Calculated properties

Task: estimate the r2SCAN meta-GGA result for Fe(Al) in α-Al2O3 [#167] (in its lowest form at each charge) (remark: the supercell may bias an open shell's anisotropy; not checked against measurements).
Answer: lowest principal value of the elastic dipole (positive if it expands the crystal) (charge 0) 6.0 eV, middle principal value of the elastic dipole (positive if it expands the crystal) (charge 0) 7.2 eV and highest principal value of the elastic dipole (positive if it expands the crystal) (charge 0) 7.2 eV

Q: What does DD-r2SCAN give for Li on Zn's site next to a vacancy of In in InGaZnO4 [P2/m] (with its cations ordered, in its lowest form at each charge) (remark: the pair may not be bound; the supercell may bias an open shell's anisotropy; not checked against measurements)?
A: The lowest principal value of the elastic dipole (positive if it expands the crystal) (charge -3, Fermi level at the valence band top) is -4.1 eV, the middle principal value of the elastic dipole (positive if it expands the crystal) (charge -3, Fermi level at the valence band top) is 0.3 eV and the highest principal value of the elastic dipole (positive if it expands the crystal) (charge -3, Fermi level at the valence band top) is 3.1 eV.

Task: estimate the DFT (PBEsol) result for interstitial O in BN [F-43m] (in the lowest form on its migration path) (remark: not checked against measurements).
Answer: lowest principal value of the elastic dipole (positive if it expands the crystal) (charge 0) 15.0 eV, middle principal value of the elastic dipole (positive if it expands the crystal) (charge 0) 15.0 eV and highest principal value of the elastic dipole (positive if it expands the crystal) (charge 0) 42.9 eV

Q: What does DD-r2SCAN give for a H(i)-V(Be) pair in wurtzite BeO (in its lowest form at each charge) (remark: not checked against measurements)?
A: The lowest principal value of the elastic dipole (positive if it expands the crystal) (charge -1, Fermi level at the valence band top) is 0.6 eV, the middle principal value of the elastic dipole (positive if it expands the crystal) (charge -1, Fermi level at the valence band top) is 4.8 eV and the highest principal value of the elastic dipole (positive if it expands the crystal) (charge -1, Fermi level at the valence band top) is 7.2 eV.

Q: What does DD-r2SCAN give for C on O's site next to interstitial Li in monoclinic HfO2 [P21/c] (in its lowest form at each charge) (remark: the supercell may bias an open shell's anisotropy; not checked against measurements)?
A: The lowest principal value of the elastic dipole (positive if it expands the crystal) (charge 0) is 4.2 eV, the middle principal value of the elastic dipole (positive if it expands the crystal) (charge 0) is 6.6 eV and the highest principal value of the elastic dipole (positive if it expands the crystal) (charge 0) is 16.8 eV.

Task: estimate the HSE06 hybrid DFT result for Os(Zr) in monoclinic ZrO2 (in its lowest form at each charge) (remark: the supercell may bias an open shell's anisotropy; not checked against measurements).
Answer: lowest principal value of the elastic dipole (positive if it expands the crystal) (charge +1, Fermi level at the valence band top) -12.2 eV, middle principal value of the elastic dipole (positive if it expands the crystal) (charge +1, Fermi level at the valence band top) -1.6 eV and highest principal value of the elastic dipole (positive if it expands the crystal) (charge +1, Fermi level at the valence band top) 5.3 eV

Q: What does r2SCAN meta-GGA give for F on As's site in zinc-blende GaAs [F-43m] (in its lowest form at each charge)?
A: The lowest principal value of the elastic dipole (positive if it expands the crystal) (charge +2, Fermi level at the valence band top) is -1.3 eV, the middle principal value of the elastic dipole (positive if it expands the crystal) (charge +2, Fermi level at the valence band top) is 6.2 eV and the highest principal value of the elastic dipole (positive if it expands the crystal) (charge +2, Fermi level at the valence band top) is 6.9 eV.

Task: estimate the DFT (PBEsol) result for S(Ti) in alpha-Ti (remark: this method missed its lab check).
Answer: lowest principal value of the elastic dipole (positive if it expands the crystal) -14.4 eV, middle principal value of the elastic dipole (positive if it expands the crystal) -10.1 eV and highest principal value of the elastic dipole (positive if it expands the crystal) 7.2 eV

Task: estimate the r2SCAN meta-GGA result for Be(Ga) in GaN (in its lowest form at each charge) (remark: not checked against measurements).
Answer: lowest principal value of the elastic dipole (positive if it expands the crystal) (charge -1, Fermi level at the valence band top) -9.7 eV, middle principal value of the elastic dipole (positive if it expands the crystal) (charge -1, Fermi level at the valence band top) -9.7 eV and highest principal value of the elastic dipole (positive if it expands the crystal) (charge -1, Fermi level at the valence band top) -6.6 eV

Task: estimate the HSE06 hybrid DFT result for a H(i)-As(Si) pair in α-quartz SiO2 (in its lowest form at each charge) (remark: not checked against measurements).
Answer: lowest principal value of the elastic dipole (positive if it expands the crystal) (charge 0) 0.0 eV, middle principal value of the elastic dipole (positive if it expands the crystal) (charge 0) 4.1 eV and highest principal value of the elastic dipole (positive if it expands the crystal) (charge 0) 10.3 eV

Task: estimate the HSE06 hybrid DFT result for P(Si) in zircon-type HfSiO4 (in its lowest form at each charge) (remark: not checked against measurements).
Answer: lowest principal value of the elastic dipole (positive if it expands the crystal) (charge +1, Fermi level at the valence band top) -5.7 eV, middle principal value of the elastic dipole (positive if it expands the crystal) (charge +1, Fermi level at the valence band top) -1.5 eV and highest principal value of the elastic dipole (positive if it expands the crystal) (charge +1, Fermi level at the valence band top) -1.5 eV

Q: What does DD-r2SCAN give for a vacancy of O next to a vacancy of O in cubic Sc2O3 [Ia-3] (in its lowest form at each charge) (remark: the supercell may bias an open shell's anisotropy; not checked against measurements)?
A: The lowest principal value of the elastic dipole (positive if it expands the crystal) (charge +1, Fermi level at the valence band top) is -2.2 eV, the middle principal value of the elastic dipole (positive if it expands the crystal) (charge +1, Fermi level at the valence band top) is 1.3 eV and the highest principal value of the elastic dipole (positive if it expands the crystal) (charge +1, Fermi level at the valence band top) is 3.2 eV.

Q: What does DFT (PBEsol) give for Ga(Ta) in WC-type TaN (remark: not checked against measurements)?
A: The lowest principal value of the elastic dipole (positive if it expands the crystal) is -0.8 eV, the middle principal value of the elastic dipole (positive if it expands the crystal) is -0.8 eV and the highest principal value of the elastic dipole (positive if it expands the crystal) is 4.6 eV.

Q: What does r2SCAN meta-GGA give for Co on Hf's site in HfZrO4 [Pc] (an ordered alloy, in its lowest form at each charge) (remark: the supercell may bias an open shell's anisotropy; not checked against measurements)?
A: The lowest principal value of the elastic dipole (positive if it expands the crystal) (charge -2, Fermi level at the valence band top) is -1.1 eV, the middle principal value of the elastic dipole (positive if it expands the crystal) (charge -2, Fermi level at the valence band top) is 5.1 eV and the highest principal value of the elastic dipole (positive if it expands the crystal) (charge -2, Fermi level at the valence band top) is 6.1 eV.

Q: What does HSE06 hybrid DFT give for a H(i)-V(O) pair in sinoite (Si2N2O) (in its lowest form at each charge) (remark: not checked against measurements)?
A: The lowest principal value of the elastic dipole (positive if it expands the crystal) (charge -1, Fermi level at the valence band top) is -11.6 eV, the middle principal value of the elastic dipole (positive if it expands the crystal) (charge -1, Fermi level at the valence band top) is -2.4 eV and the highest principal value of the elastic dipole (positive if it expands the crystal) (charge -1, Fermi level at the valence band top) is 1.0 eV.

Task: estimate the DD-r2SCAN result for F(i) in Si (in its lowest form at each charge).
Answer: lowest principal value of the elastic dipole (positive if it expands the crystal) (charge +1, Fermi level at the valence band top) 4.1 eV, middle principal value of the elastic dipole (positive if it expands the crystal) (charge +1, Fermi level at the valence band top) 4.1 eV and highest principal value of the elastic dipole (positive if it expands the crystal) (charge +1, Fermi level at the valence band top) 16.7 eV